First-principles data

SrMgZrPt2 (space group I-4m2) was studied in r²SCAN, where its phonon-limited basal-plane resistivity at room temperature equals 46.00 μΩ·cm, its phonon-limited electrical resistivity ρ_c at room temperature equals 54.62 μΩ·cm, its electron-phonon coupling parameter equals 0.413 and its average distance an electron travels between collisions at room temperature equals 4.247 nm.
La4Pb3GeO4 (space group I4mm) (at the lattice parameters of La4SnPb3O4) was studied in r²SCAN, where its lowest Γ-point phonon frequency excluding acoustic modes (imaginary reported as negative) equals 32.11 1/cm.
delafossite LaCuO2 (space group R-3m) (-2.4% biaxial strain in the (0001) plane) was studied in PBEsol, where its strain-induced change in total energy equals 11.40 meV/atom and its mean in-plane normal stress in the tension-positive convention equals -4.388 GPa.
Nb3Mo3Al2 (space group R32) (at the lattice parameters of W3Mo3Al2) was studied in mBEEF, where its average DOS within approximately ±0.2 eV of the Fermi level equals 0.828 states/eV per atom.
Ga2AlBAs4 (space group P3m1) was studied in PBEsol (remark: without LO-TO splitting), where its highest phonon wavenumber at q = 0 (without LO–TO splitting) equals 599 1/cm.
Within r²SCAN, NaReCl6 (space group R-3) (remark: without LO-TO splitting) is found to have a highest phonon wavenumber at q = 0 (without LO–TO splitting) of 371 1/cm.
YSnSb2 (space group P4/mmm) was studied in AM05 (remark: doubtful: the cell and its end members may not have kept one structure), where its alloy formation enthalpy from the Fm-3m parent compounds SnSb and YSb equals 116.1 meV/atom.
Within PET-OMAD-S (machine-learned potential), BaScAgS2Se (space group Cmcm) is found to have a heat of formation of -1.51 eV per atom.
Mo4Se5STe2 (space group P1) was studied in r²SCAN+D3(BJ), where its conduction-band effective mass equals 0.64 m_e.
L12 TaRh3 (space group Pm-3m) was studied in PET-OMat-S (machine-learned potential) (remark: without LO-TO splitting), where its highest phonon wavenumber at q = 0 (without LO–TO splitting) equals 219 1/cm.
Within rVV10, Mo3S5Te (space group Cm) is found to have a reciprocal of the direction-averaged inverse hole effective mass of 0.890 m_e.
Within revTPSS, PtSi2 (space group Fm-3m) is found to have a heat of formation of -0.43 eV per atom.
B11 TiAu was studied in PET-OMat-S (machine-learned potential) (remark: without LO-TO splitting), where its highest phonon wavenumber at q = 0 (without LO–TO splitting) equals 276 1/cm.
Within N12, CuTaO3 (space group R-3c) is found to have a C33 of 297.3 GPa, a C44 of 91.12 GPa, a ν_VRH of 0.351, a polycrystalline longitudinal sound velocity of 6.095 km s⁻¹, a transverse acoustic velocity v_T in polycrystalline form of 2.920 km s⁻¹ and an elastic-constant Debye temperature T_D of 441.9 K.
Within HSE06, CaCdSi (space group P63/mmc) (remark: without LO-TO splitting) is found to have a highest phonon wavenumber at q = 0 (without LO–TO splitting) of 292 1/cm.
HP1-SiS2 (space group P21/c) was studied in HSE06+D3, where its shortest center-to-vertex distance in the Si coordination polyhedron equals 2.121 Å and its longest Si bond length in the first coordination shell equals 2.132 Å.